Simulation summary

Al<sub>2</sub>GaIn<sub>3</sub>Sb<sub>6</sub> (P3m1), neutral vacant In site (site 1 of 3), 36-atom cell
functional: LDA
remark: doubtful
net spin magnetization integrated over the cell: 0.000 μ_B
largest atomic spin magnetic moment: 0.000 μ_B

Al<sub>6</sub>Ni<sub>3</sub>Co<sub>2</sub>Ir (I4/mmm), neutral vacant Al site (14-fold site), 24-atom cell
functional: PBE
remark: doubtful
net spin magnetization integrated over the cell: 2.35 μ_B
largest atomic spin magnetic moment: 0.547 μ_B